Simulation summary

- CsLi2Br3 (Cmcm): r²SCAN+rVV10 magnetic moment per atom 0.0 μB/atom